{"formula": "Mo0.625Cr0.375Te2", "sg": "P63/mmc", "case": "random alloy", "xc": "r²SCAN+rVV10", "ΔH_mix [meV atom⁻¹]": 31.1, "alloy interaction parameter [eV per shared site]": 0.398, "spin magnetisation per atom [μ_B/atom]": 0.00, "mass density [g/cm^3]": 7.16, "(V − V_Vegard)/V_Vegard [%]": 0.0}